Q: What does PBEsol+DMFT give for a (0 0 1)-oriented surface of tetragonal Mn₂Co intermetallic (I4₁/amd, No. 141) (10.4 Å slab) (remark: not the ground state)?
A: The long-time d-shell moment in the paramagnet (maximum over sites) is 3.237 μ_B and the largest instantaneous d-shell magnetic moment is 3.480 μ_B.

Q: What does PBEsol give for the hexagonal ordered YTe₀.₅Se₀.₅(112̄0) surface (P6₃/mmc, No. 194) (4.1 Å slab)?
A: The surface energy γ is 0.8 J m-2.

Q: What does PET-OMat-S (machine-learned potential) give for Ca3NiAl3Si2 (P-62m)?
A: The G_VRH is 56.23 GPa, the Young's modulus E in the Hill approximation is 132.5 GPa, the C11 is 131.1 GPa, the C12 is 30.78 GPa, the C13 is 40.74 GPa and the C33 is 131.6 GPa.

Q: What does MACE-MPA-0 (machine-learned potential) give for the epsilon-Au₃In(0 0 1) surface (10.3 Å slab)?
A: The surface energy γ is 0.4 J m-2.

Q: What does PBEsol give for Cu substituting for Fe in Fe2MnSnN (P4/mmm) (1 in 12) (remark: doubtful)?
A: The D(E) averaged from about 0.4 eV below to about 0.4 eV above EF is 0.916 states/eV per atom, the spin polarization around the Fermi energy is -21.01 %, the total magnetization of the cell is 13.98 μ_B and the largest on-site spin moment is 1.518 μ_B.

Task: estimate the HSE06 result for the rhombohedral ordered LiMg₀.₅Zn₀.₅N(112̄0) surface (R3m, No. 160) (6.9 Å slab).
Answer: computed Eg (direct) 1.736 eV

Task: estimate the SevenNet-0 (machine-learned potential) result for orthorhombic zirconium niobium cobalt germanide (Zr₂NbCo₄Ge₄) (Imm2, No. 44).
Answer: G_VRH 43.96 GPa, Young's modulus E in the Hill approximation 120.4 GPa, highest Gamma-point phonon wavenumber of the calculated cell 267.9 cm⁻¹, ΔE_mix vs. Immm Nb₃Co₄Ge₄ and Immm Zr₃Co₄Ge₄ -11.29 meV/atom, Poisson's ratio (Voigt–Reuss–Hill average) 0.370 and polycrystalline longitudinal sound velocity 5.121 km/s

Task: estimate the HSE06 result for a (1 0 0)-oriented surface of tetragonal Pt₈Al intermetallic (I4/mmm, No. 139) (12.4 Å slab).
Answer: vacuum work function 5.1 eV

Q: What does r2SCAN give for tetragonal niobium nickel platinum silicide (Nb₂NiPtSi₄) (P4̄m2, No. 115)?
A: The V/N is 14 Å³/atom.

Q: What does r2SCAN give for trigonal cesium iron molybdenum oxide (CsFeMo₂O₈) (P3̄, No. 147) (remark: not the ground state)?
A: The largest on-site spin moment is 4.081 μ_B.

Q: What does PET-MAD-S 1.6 (machine-learned potential) give for Rh3PtAl4 (P4/mmm) (remark: doubtful: it relaxed to a cell whose proportions differ from the given one's by over 8%)?
A: The formation energy per atom is -1.1 eV/atom.

Task: estimate the r²SCAN+rVV10 result for a (0 0 1)-oriented surface of monoclinic scandium nickel phosphide (ScNi₈P₂) (C2/m, No. 12) (20.2 Å slab).
Answer: D(E) averaged from about 0.2 eV below to about 0.2 eV above EF 0.671 states/eV per atom

Task: estimate the PBEsol result for monoclinic BaZrGeO₅ (C2/c, No. 15).
Answer: computed maximum gap around the Fermi energy 3.534 eV and computed electronic gap between occupied and empty levels 3.534 eV

Task: estimate the r2SCAN result for a neutral Ba vacancy (V_Ba) in tetragonal barium gold tin germanide (Ba₂Au₃Sn₄Ge) (P4̄m2, No. 115) (30-atom supercell).
Answer: average displacement of first-nearest-neighbor atoms away from the defect site -0.025 Å and largest displacement of a host atom 0.105 Å

Q: What does PBEsol give for tetragonal YTi₂Ga₂ intermetallic (I4/mmm, No. 139)?
A: The V/N is 19 Å³/atom.

Q: What does HSE06 give for tetragonal UPS (P4/nmm, No. 129)?
A: The D(E) averaged from about 0.2 eV below to about 0.2 eV above EF is 0.294 states/eV per atom, the spin polarization around the Fermi energy is 22.50 % and the largest on-site spin moment is 1.880 μ_B.
In experiments on it, the ordered moment is 1.6 μB (ZrSiS type, for U).